Simulation summary

Compound, Space group, Method, Result
Hf3RhIr2, "P4/mmm, No. 123", r2SCAN, principal component of the electric field gradient at the rhodium site -2.99 ×10²¹ V/m²; EFG asymmetry (Rh) 0.00
BaCdGeS4, "Fdd2, No. 43", r2SCAN+rVV10, mean Ba Bader volume 26.7 Å3; mean Cd Bader volume 20.1 Å3; mean Ge Bader volume 12.7 Å3; mean S Bader volume 30.7 Å3